{"formula": "the reaction CH3OH* → CH3* + OH* on Mo(110) precovered with 3.6 PF3 per nm²", "case": "1.12 nm² cell", "xc": "rev-vdW-DF2", "remark": "this method missed its lab check on clean surfaces' barriers", "activation energy from the adsorbed reactant [eV]": 1.12, "reverse barrier referenced to the products adsorbed separately [eV]": 2.98, "change in transition-state energy from the clean surface, with both energies relative to the gas [eV]": -0.26}
{"formula": "regular Al-O bond near the interface of Al2SiO5-covered GaN(0001)", "case": "1.4 Å into the amorphous Al2SiO5 from interface 1, the Ga face, (0001), of GaN against Al2SiO5, total charge 0, reaction: among the atoms of Al-O + HF, a step that breaks O-H, O-Al, O-Al, Al-F, Al-O and Al-F and forms O-H, Al-O, Al-F and Al-O", "xc": "HISS", "remark": "one path at one site in one model; an end point may not be fully relaxed; not checked against measurements", "initial-state energy on the reaction path, measured from the bare neutral site and isolated HF [eV]": 0.30}
{"formula": "α-AlF3(01-12) at the hexacoordinated surface site", "case": "reaction Al* + 3 F* + 2 Hhfac(g) → Al vacancy + AlF(hfac)2(g) + 2 HF(g) at a top Al atom (originally bonded to 6 F), 1.92 nm² slab cell", "xc": "RPBE//r2SCAN+rVV10", "remark": "r2SCAN+rVV10 missed its lab check on which materials etch", "overall reaction energy per atom removed [eV]": 2.86}
{"formula": "Hf0.5Zr0.5O2:(Al,W) in the polar Pca2₁ phase, on 6.25% and 3.12% of cation sites respectively", "case": "0 GPa, one Zr15Hf14Al2WO64 quasirandom supercell, lowest of the unconstrained ferroelectric switching paths found, 32 formula units", "xc": "HSE06 on r2SCAN+rVV10 geometries", "remark": "not checked against measurements; may be too low; the saddle is unconfirmed", "transition-state energy for polarization switching, relative to the initial polar state [meV per formula unit]": 7.0}
{"formula": "(001)-oriented polar orthorhombic ZrO2 (space group Pca2_1) between short-circuited (110)-oriented molybdenum electrodes", "case": "8 cation planes thick, bcc Mo strained to fit the film, abrupt single-domain model, polarization counted from cubic fluorite, with 1/2 O removed for each outermost cation at its top interface, polarized toward the top interface", "xc": "r2SCAN+rVV10", "remark": "not checked against measurements", "E⊥ in the film (normal to the film plane, negative if opposing P) [MV/cm]": -2.0}
{"formula": "amorphous form of In2O3", "case": "In atom (bonded to 6 O; 3.72 Å from the defect) at an O vacancy with one H 2.6 Å away (charge -1; as H on metal; the missing O was bonded to 4 In; the metals nearest to the vacant site are In at 1.8 Å, In at 2.1 Å, In at 2.3 Å, In at 3.0 Å and In at 3.9 Å)", "xc": "DFT (r2SCAN)", "remark": "such values missed their lab check, which had only other elements; a learned potential made the glass; it may ionize in a larger cell; metals trap two of the electrons, and in HSE06 such forms are almost never as stable as charge +1", "¹¹⁵In quadrupolar coupling constant C_Q [MHz]": 203, "EFG asymmetry parameter η": 0.55}
{"formula": "monoclinic HfO2", "sg": "P21/c", "case": "S on O's site next to Sn on Hf's site, charge +1, spin 1/2, on the O site with 3 Hf at a mean 2.08 Å, about C1 symmetry, nucleus: O with 2 Hf at 2.08 to 2.09 Å, 1 Sn at 2.22 Å and 1 S at 2.37 Å, 2.37 Å from the atom with the most spin", "xc": "hybrid DFT (HSE06)", "remark": "this charge is never the stable one", "¹⁷O HFC principal value Aii (lowest in magnitude) [MHz]": -0.49, "intermediate-magnitude principal value of the ¹⁷O hyperfine tensor [MHz]": 0.79, "principal component of A(¹⁷O) with the largest absolute value [MHz]": -175, "A_iso^core(¹⁷O) [MHz]": 50.5}
{"formula": "Ta4N5", "sg": "I4/m", "case": "dissolved Fe, rich limits set by the pure elements or spontaneous vacancies, ignoring other compounds", "xc": "PBEsol on r2SCAN geometries", "remark": "not checked against measurements; this route is in doubt", "activation energy for interstitial diffusion at equilibrium under Ta-rich conditions, referenced to the most stable site [eV]": 5.55, "activation energy for interstitial diffusion at equilibrium under N-rich conditions, referenced to the most stable site [eV]": 6.37}
{"formula": "the reaction TiCpCl3* + SiCl3* → TiCpCl2* + SiCl4* on Si-terminated C49-TiSi2(021) (axes a < c < b)", "xc": "harmonic transition-state theory on optB88-vdW//rev-vdW-DF2", "remark": "the same calculation in rev-vdW-DF2 missed its lab check on barriers; the surface itself rearranges; a lower path, on which other bonds change too, may exist", "log10 of the reverse rate coefficient in s⁻¹ per surface site at 300 °C, for unit coverages of the reacting species": -6.0}
{"formula": "amorphous ternary oxide containing indium and gallium in a mole ratio of 1 to 5", "case": "Ga atom (bonded to 5 O; 2.75 Å from the defect) at an O vacancy (charge 0; the missing O was bonded to 3 Ga; nearest metals Ga at 1.4 Å, Ga at 1.7 Å, Ga at 2.8 Å, Ga at 3.1 Å and Ga at 3.3 Å)", "xc": "DFT (r2SCAN)", "remark": "not checked against measurements; a learned potential made the glass; includes a lasting rearrangement of the glass; with the core hole its sign may differ", "initial-state contribution to the Ga 1s binding energy shift from the average over Ga atoms in the defect-free film [eV]": -0.20, "change in the atom's initial-state Ga 1s binding energy on introducing the defect [eV]": 0.04}
{"formula": "the reaction Al(CH3CH(CH2)CH3)(Me-amd)* → Al(Me-amd)* + CH3CH(CH2)CH3* on Al/Ru-terminated RuAl(110)", "case": "Me-amd: N,N'-dimethylacetamidinate", "xc": "RPBE//rev-vdW-DF2", "remark": "this method puts whole depositions too far uphill", "ΔrE for separately adsorbed species [eV]": -0.49}
{"formula": "m-HfO2(010) between Pt(111) electrodes", "case": "Hf atom (bonded to 5 O at 1.99 to 2.25 Å, 1 F at 2.11 Å and 1 Pt at 3.20 Å; bonded to the added F; 3.0 Å into the monoclinic HfO2(010) from the electrode's outer plane) at F on O's site (2.4 Å into the monoclinic HfO2(010) from the electrode's outer plane) in a stack", "xc": "r2SCAN ΔSCF", "remark": "atoms' shifts narrowly missed their lab check; one small model of the interface; the frozen core made Hf's shifts 21% too large in test molecules", "Hf 4f BE shift vs. the same atom without the defect [eV]": 0.37}
{"formula": "Al2O3/GaN(0001)", "case": "O atom (bonded to 3 Al at 1.73 to 1.86 Å; 3.0 Å from the defect's centre; 2.9 Å into the amorphous Al2O3 from the interface at the Ga face (0001) of GaN) at an O vacancy with added H (charge +1; 0.7 Å into the amorphous Al2O3 from the interface at the Ga face (0001) of GaN) in a stack", "xc": "r2SCAN ΔSCF on HSE06 geometries", "remark": "atoms' shifts narrowly missed their lab check; one small model of the interface; the glass has partly ordered", "O 1s BE shift vs. the same atom without the defect [eV]": 0.57}
{"formula": "gaseous IrCp(CO)(NCMe)⁻", "case": "doublet, anion of: (acetonitrile)(carbonyl)(cyclopentadienyl)iridium", "xc": "ωB97X-D3(BJ)", "unpaired spin population on the carbon monoxide ligand from Hirshfeld analysis": 0.00, "sum of Hirshfeld atomic spin populations over the CH3CN ligand": 0.85}
{"formula": "bare Cu(111)", "case": "I atom (bonded to 3 Cu of the surface; one of 2 alike) of reacted BI3 (split into BI (on Cu) and 2 × I (on Cu)), coverage 1.14 per nm²", "xc": "PBEsol ΔSCF on r2SCAN+rVV10 geometries", "remark": "its lab check passed, but had no case like this; other products may be lower", "BE(I 3d5/2) relative to the Fermi edge with single-line experimental calibration [eV]": 619.39}
{"formula": "gaseous BrNO", "case": "name: nitrosyl bromide", "xc": "binary-encounter-Bethe (BEB) theory on Hartree-Fock orbitals with an ωB97M-V threshold", "remark": "this method missed its lab check", "maximum total ionisation cross section by electron impact [Å²]": 6.76}